chalcopyrite lithium gallium selenide; MGGAC; conduction-band effective mass: 0.36 m_0